First-principles data

orthorhombic ordered Ba0.5Ca0.5O (#62), yttrium-on-barium substitution (Y_Ba), sublattice concentration 1/8 / BLYP (remark: doubtful: the moment doesn't fit the electron count, so bands are partly filled on this k-mesh) / theoretical largest energy gap near the Fermi level 2.681 eV / theoretical energy gap between occupied and unoccupied states 0.000 eV
tetragonal Nb2La2O5S2 (#139), neutral niobium vacancy (V_Nb), 33-atom supercell, referenced to the pure elements / PET-MAD-S 1.6 (machine-learned potential) / ΔE_f 1.3 eV
monoclinic GaAlSr3As4 (#5) / PBEsol / average electron effective mass 0.35 m0
monoclinic RuKO3 (#14), (010) face, film thickness 8.2 Å / BEEF-vdW (remark: doubtful: the cells may be in different spin or electronic states, so their differences needn't come from the stated change) / max. atomic spin moment m_s 0.527 Bohr magnetons
monoclinic ordered Sn0.75Ge0.25Se (#6) / HSE06 / theoretical largest energy gap near the Fermi level 1.031 eV / theoretical energy gap between occupied and unoccupied states 1.031 eV
cubic AuLa2Ge (#225), (110) face, film thickness 10.5 Å / r2SCAN / theoretical band gap 0.0 eV
tetragonal CaBaAsF (#129), (101) face, film thickness 8.4 Å / LDA (remark: doubtful: the cells may differ in a second way, such as a distortion that only some of them made, so their differences needn't come from the stated change) / ionization potential 3.6 eV
Mg2MnI6, neutral I vacancy in a sheet, 36-atom cell / optPBE-vdW / total magnetization of the cell 19 Bohr magnetons / max. atomic spin moment m_s 4.217 Bohr magnetons
orthorhombic Mo2W3Nb3 (#71), neutral interstitial nitrogen atom (N_i), periodic cell with 32 atoms / HSE12s / average DOS within approximately ±0.4 eV of the Fermi level 0.401 states/eV per atom
orthorhombic Ti3TaSi2Ge2 (#25), neutral silicon vacancy (V_Si) (site 2 of 2), periodic cell with 32 atoms / r2SCAN+SOC / average DOS within approximately ±0.4 eV of the Fermi level 0.597 states/eV per atom
orthorhombic barium orthosilicate, chromium-on-silicon substitution (Cr_Si), sublattice concentration 1/4 / r2SCAN+rVV10 (remark: doubtful) / theoretical largest energy gap near the Fermi level 2.117 eV
hexagonal molybdenum ditelluride (MoTe2) (#187), nanosheet, 2 ML / OFR2 (remark: doubtful) / hole effective mass (harmonic mean over directions) 4.216 m0
CoPd2Ni (Cmmm), Mn substituting for Ni, 1 in 8 / PBEsol / substitution energy E_sub -0.4 eV
monoclinic ordered GaP0.125As0.875 (#3), aluminum-on-gallium substitution (Al_Ga) (site 3 of 4), sublattice concentration 1/16 / PET-OMat-S+D3(BJ) (machine-learned potential) / substitution energy E_sub -0.3 eV
hexagonal Ti3SiN2 (#194), tin-on-silicon substitution (Sn_Si), sublattice concentration 1/8 / LDA (remark: doubtful: it includes the strain energy of another functional's geometry) / substitution energy E_sub 1.0 eV
rhombohedral SnCu3Cs2F12 (#166), neutral cesium vacancy (V_Cs), periodic cell with 36 atoms / rMS-RPBEl (remark: not the ground state; doubtful: the moment doesn't fit the electron count, so bands are partly filled on this k-mesh) / theoretical largest energy gap near the Fermi level 1.285 eV / theoretical energy gap between occupied and unoccupied states 0.000 eV
HfNbCSn, film, in (10-10) orientation,, ca. 8 Å thick, outermost tin exchanged for lead / HISS / work function Φ 3.8 eV
iron(II) pyrophosphate (Fe2P2O7), film, in (010) orientation,, ca. 12 Å thick, outermost iron exchanged for chromium / HISS / ionization potential 6.3 eV
monoclinic CdAgKS2 (#13), neutral interstitial cadmium (Cd_i), 30-atom supercell, referenced to the pure elements / PBEsol / ΔE_f 1.7 eV
tetragonal yttrium tetraboride (YB4) (#127), tantalum-on-yttrium substitution (Ta_Y), sublattice concentration 1/8 / r2SCAN+SOC (remark: doubtful: it includes the strain energy of another functional's geometry) / substitution energy E_sub 4.1 eV
ZrCuGa (P-6m2), neutral Zr vacancy (site 1 of 2), 36-atom cell / r2SCAN / mean radial displacement of the defect's first coordination shell (positive outward) -0.025 angstrom / maximum host-atom displacement Δr_max 0.135 angstrom
orthorhombic SnCoCuS4 (#74), antimony-on-cobalt substitution (Sb_Co), sublattice concentration 1/4 / PBEsol+DMFT / largest persistent d-electron local moment in the paramagnet 0.671 Bohr magnetons / largest instantaneous d-shell magnetic moment 1.436 Bohr magnetons
orthorhombic copper germanium telluride (Cu2GeTe3) (#44) / r2SCAN+SOC / average DOS within approximately ±0.2 eV of the Fermi level 0.144 states/eV per atom
trigonal NbTaHf (#156) / PBEsol / incompressibility 158 GPa